First-principles data

At the r2SCAN level, HgMg2F6 (P-31m, no. 162) shows a net magnetization of 0.00 Bohr magnetons per atom.